Calculated properties

In<sub>8</sub>ZnAg<sub>3</sub> (111) [Pm-3m, no. 221], thickness t = 7.5 Å by LDA (remark: doubtful: it includes the strain energy of another functional's geometry) → surface energy 0.69 J/m²
InAgMg<sub>2</sub>S<sub>4</sub> (010) [Cm, no. 8], thickness t = 6.1 Å by GGA-PBEsol → calculated band gap 1.07 eV
ZrBr<sub>2</sub>I<sub>2</sub> [P-1, no. 2] by r2SCAN+D3(BJ) → lattice constant a 7.026 Å, lattice constant b 7.120 Å, lattice constant c 7.936 Å
rock-salt HfC, Br atom occupying a C lattice site, 1 out of 16 by r²SCAN → lattice constant a 4.697 Å, mean distance from the doped site to its 6 nearest neighbours 2.551 Å, change in volume per atom 3.676 %
thortveitite-type In<sub>2</sub>Ge<sub>2</sub>O<sub>7</sub> [C2/m, no. 12], As atom occupying an In lattice site, 1 out of 6 by HSE06 → lattice constant a 6.696 Å, lattice constant b 8.870 Å, lattice constant c 4.892 Å, mean distance from the doped site to its 6 nearest neighbours 2.181 Å, change in volume per atom -0.321 %
Ag<sub>4</sub>GeSb<sub>3</sub> [Pm-3m, no. 221] by GGA-PBEsol → calculated band gap 0.00 eV
In<sub>2</sub>YRbI<sub>6</sub> [R3, no. 146], neutral I vacancy (2-fold site), supercell of 30 atoms by r²SCAN → net spin moment of the cell 1 μB, largest spin moment on one atom 0.130 μB
CdAg<sub>2</sub>SiSeTe<sub>3</sub> (010) [Cm, no. 8], thickness t = 8.8 Å by r2SCAN+D3(BJ) → electron affinity 4.27 eV